First-principles data

Within harmonic transition-state theory on optB88-vdW//rev-vdW-DF2, the reaction Co(CO)2* → Co(CO)* + CO* on Co/Si-terminated CoSi2(110) (remark: the same calculation in rev-vdW-DF2 missed its lab check on barriers; no saddle was found on the path) is found to have a log10 k_f(200 °C) in s⁻¹ of 11.1, a log10 k_f(300 °C) in s⁻¹ of 11.6, a log10 k_f(400 °C) in s⁻¹ of 11.9 and a 300 °C reverse rate constant per site at unit coverages, log10(k/s⁻¹) of 0.7.
Within harmonic transition-state theory on RPBE//rev-vdW-DF2, splitting of CHOH* into CH* + OH* on the mixed aluminum/iridium-terminated IrAl(110) surface is found to have a log10 k_f(200 °C) in s⁻¹ of 7.2, a log10 k_f(300 °C) in s⁻¹ of 8.2, a log10 k_f(400 °C) in s⁻¹ of 8.9 and a 300 °C reverse rate constant per site at unit coverages, log10(k/s⁻¹) of 7.9.
Within harmonic transition-state theory on RPBE//rev-vdW-DF2, the reaction CH3NH2* → CH3* + NH2* on Ru/Si-terminated CsCl-type RuSi(110) is found to have a log10 k_f(200 °C) in s⁻¹ of -11.9, a log10 k_f(300 °C) in s⁻¹ of -7.5, a log10 k_f(400 °C) in s⁻¹ of -4.5, a 300 °C reverse rate constant per site at unit coverages, log10(k/s⁻¹) of -4.0 and a log10 of the probability of reaction per surface impingement from the gas at 300 °C of -20.6.
Within harmonic transition-state theory on optB88-vdW//rev-vdW-DF2, the reaction CH3N* → CH3* + N* on Si-terminated Mo5Si3(110) (remark: the same calculation in rev-vdW-DF2 missed its lab check on barriers) is found to have a log10 k_f(200 °C) in s⁻¹ of -9.4, a log10 k_f(300 °C) in s⁻¹ of -5.4, a log10 k_f(400 °C) in s⁻¹ of -2.5 and a 300 °C reverse rate constant per site at unit coverages, log10(k/s⁻¹) of -4.5.
the reaction CCCC* → 2 C2* on Ni-terminated δ-Ni2Si(100) (axes b < a < c) was studied in harmonic transition-state theory on rev-vdW-DF2 (remark: this method missed its lab check on barriers), where its log10 k_f(200 °C) in s⁻¹ equals 2.1, its log10 k_f(300 °C) in s⁻¹ equals 3.8, its log10 k_f(400 °C) in s⁻¹ equals 5.1 and its 300 °C reverse rate constant per site at unit coverages, log10(k/s⁻¹) equals 1.9.
the MoSi₂(101̄1) surface reaction CH₂C(CH)CH* → CHC(CH)CH* + H* (hexagonal crystal structure, Si-terminated slab) was studied in harmonic transition-state theory on RPBE//rev-vdW-DF2 (remark: a much lower path may exist), where its log10 k_f(200 °C) in s⁻¹ equals 2.8, its log10 k_f(300 °C) in s⁻¹ equals 4.6, its log10 k_f(400 °C) in s⁻¹ equals 5.8 and its 300 °C reverse rate constant per site at unit coverages, log10(k/s⁻¹) equals 5.5.
Ru(CH₃)Cl₃* → RuCl₃* + CH₃* on Al-terminated RuAl(100) was studied in harmonic transition-state theory on optB88-vdW//rev-vdW-DF2 (remark: the same calculation in rev-vdW-DF2 missed its lab check on barriers; further bonds break past the saddle), where its log10 k_f(200 °C) in s⁻¹ equals 2.0, its log10 k_f(300 °C) in s⁻¹ equals 3.8 and its log10 k_f(400 °C) in s⁻¹ equals 5.2.
CH₃CHCH* → CH₃CCH* + H* on the Si-terminated TaSi₂(101̄2) surface was studied in harmonic transition-state theory on RPBE//rev-vdW-DF2, where its log10 k_f(200 °C) in s⁻¹ equals 4.5, its log10 k_f(300 °C) in s⁻¹ equals 5.9, its log10 k_f(400 °C) in s⁻¹ equals 6.8 and its 300 °C reverse rate constant per site at unit coverages, log10(k/s⁻¹) equals 6.3.
Within harmonic transition-state theory on RPBE//rev-vdW-DF2, Mo(NH)(CO)* → Mo(CO)* + NH* on the Mo/N-terminated β-Mo₂N(001) surface is found to have a log10 k_f(200 °C) in s⁻¹ of 4.1, a log10 k_f(300 °C) in s⁻¹ of 5.8, a log10 k_f(400 °C) in s⁻¹ of 7.0 and a 300 °C reverse rate constant per site at unit coverages, log10(k/s⁻¹) of 9.1.
Within harmonic transition-state theory on rev-vdW-DF2, W(CH₂)_ads → W_ads + CH₂_ads on tungsten (110) (remark: this method missed its lab check on barriers) is found to have a log10 k_f(200 °C) in s⁻¹ of 10.5, a log10 k_f(300 °C) in s⁻¹ of 10.8, a log10 k_f(400 °C) in s⁻¹ of 11.1 and a 300 °C reverse rate constant per site at unit coverages, log10(k/s⁻¹) of 7.6.
the dissociation step *CH₂C(O)CHC(CH₂)O → *CH₂C(CH)O + *CH₂CO on the (101̄5) facet of Ru was studied in harmonic transition-state theory on optB88-vdW//rev-vdW-DF2 (remark: the same calculation in rev-vdW-DF2 missed its lab check on barriers), where its log10 k_f(200 °C) in s⁻¹ equals 1.2, its log10 k_f(300 °C) in s⁻¹ equals 3.4, its log10 k_f(400 °C) in s⁻¹ equals 4.9 and its 300 °C reverse rate constant per site at unit coverages, log10(k/s⁻¹) equals 6.2.
the loss of one Cl atom from adsorbed SiClF₂ to the Co/Si-terminated CoSi(100) surface, leaving SiF₂* and Cl* was studied in harmonic transition-state theory on RPBE//rev-vdW-DF2, where its log10 k_f(200 °C) in s⁻¹ equals 11.7, its log10 k_f(300 °C) in s⁻¹ equals 11.9, its log10 k_f(400 °C) in s⁻¹ equals 12.1 and its 300 °C reverse rate constant per site at unit coverages, log10(k/s⁻¹) equals 12.3.